Calculated properties

[DFT (LDA)] Mn5ZnGa4 (P4/mmm, tetragonal): spin polarization P close to the Fermi level = -30.71 %, highest spin moment of any atom = 2.574 Bohr magnetons
[DFT (r2SCAN)] Ba3Hf2BiO9 (P-3), Eu substituting for Ba (site 2 of 2), 1 in 9: spin polarization P close to the Fermi level = 54.71 %, net spin magnetic moment per cell = 4.002 Bohr magnetons, highest spin moment of any atom = 6.500 Bohr magnetons
[DFT (r2SCAN)] CrAl8 (I4/mmm, tetragonal), neutral V_Al (next to 10 Al and 2 Cr), 27-atom cell (remark: doubtful): spin polarization P close to the Fermi level = 6.09 %, net spin magnetic moment per cell = 9.173 Bohr magnetons
[hybrid DFT (HSE06)] TaMn4Zn (F-43m, cubic), neutral Mn_Zn, 24-atom cell: spin polarization P close to the Fermi level = -36.74 %, highest spin moment of any atom = 3.873 Bohr magnetons